{"formula": "orthorhombic V₂MoAl", "sg": "Immm, no. 71", "xc": "HSE06", "remark": "doubtful: it relaxed to a cell whose proportions differ from the given one's by over 8%", "density of states within about 0.4 eV of the Fermi level [states/eV per atom]": 0.712}
{"formula": "SrCu2Si2", "sg": "Fmmm", "xc": "WC", "density of states within about 0.4 eV of the Fermi level [states/eV per atom]": 0.337}
{"formula": "HfZr5Rh4Cu2", "sg": "I4mm", "case": "+3% biaxial strain in the (110) plane", "xc": "r2SCAN-L", "density of states within about 0.4 eV of the Fermi level [states/eV per atom]": 0.897}
{"formula": "Ba2LiMgAu4Zn4", "sg": "C2/m", "xc": "HISS", "density of states within about 0.4 eV of the Fermi level [states/eV per atom]": 0.376}
{"formula": "Pt2AuCu2", "sg": "C2/m", "xc": "rev-vdW-DF2", "density of states within about 0.4 eV of the Fermi level [states/eV per atom]": 0.705}
{"formula": "Ca2ScAg3", "sg": "P4/mmm", "xc": "LDA", "density of states within about 0.4 eV of the Fermi level [states/eV per atom]": 0.751}
{"formula": "TiAu2", "sg": "P2/m", "xc": "rev-vdW-DF2", "density of states within about 0.4 eV of the Fermi level [states/eV per atom]": 0.981, "spin polarisation near the Fermi level [%]": 19.25, "largest spin moment on one atom [μB]": 0.947}
{"formula": "hexagonal niobium monosulfide", "sg": "P6̄m2, no. 187", "xc": "PBEsol", "density of states within about 0.4 eV of the Fermi level [states/eV per atom]": 0.589}